Calculated properties

With r2SCAN+rVV10, we obtain for Tl3PmDy2S6 in C2/m a cell volume per atom of 26.2 A^3/atom.
Calculations on Bi2 O1 Sr4 in I4/mmm with r2SCAN+rVV10 shifted to the HSE06 gap yield a zero-frequency electronic refractive index of 2.84, a high-frequency relative permittivity of 8.09, a refractive index at a wavelength of 589 nm of 3.53, a birefringence Δn at long wavelengths of 0.102, an optical birefringence at 589 nm of 0.173 and a threshold energy for direct absorption of 1 per micrometer of 1.61 eV.
Calculations on Rb3K2IrO6 in C2/m with r2SCAN yield a DOS at the Fermi level of 0.59 per eV per atom.
With HSE06, we obtain for Ag1 Ba2 O3 in Immm a largest sphere-integrated Ag moment magnitude of 0.28 μ_B and a largest sphere-integrated O moment magnitude of 0.10 μ_B.
With r2SCAN, we obtain for Li1 P1 Sr1 in P-6m2 a formation energy from the elements of -1.07 eV per atom.
Calculations on Cr4 Cu1 O12 in C2 with r2SCAN+U yield a cell volume per atom of 13.7 A^3/atom.
Calculations on Nb1 Sb2 Si2 Ti1 in P4mm with r2SCAN yield a D(EF) with spin-orbit interaction of 0.32 per eV per atom.
With r2SCAN, we obtain for Lu1 O6 Y3 in C2 a B0 of 153 GPa.
With r2SCAN, we obtain for Ca1 Mg14 Y1 in P-6m2 a 3d-projected local density of states at the Fermi level per eV per calcium atom of 0.68 and a 4d-projected local density of states at the Fermi level per eV per yttrium atom of 1.50.
With r2SCAN, we obtain for Ce1 Co1 Fe2 O6 in Pnn2 an avg. spin mag. moment per Co (own + induced) of 3.03 μ_B.
With r2SCAN, we obtain for HfTaMo2 in P4/mmm a D(EF) with spin-orbit interaction of 1.23 per eV per atom.
Calculations on Br8 N4 P4 in P42/n with r2SCAN+rVV10 yield a P 3p orbital occupancy per atom of 1.7, a VBM-referenced center of mass of the occupied P 3p partial DOS of -5.53 eV, a N 2p orbital occupancy per atom of 4.3, a VBM-referenced center of mass of the occupied N 2p partial DOS of -3.08 eV, a Br 4p orbital occupancy per atom of 5.1 and a VBM-referenced center of mass of the occupied Br 4p partial DOS of -1.83 eV.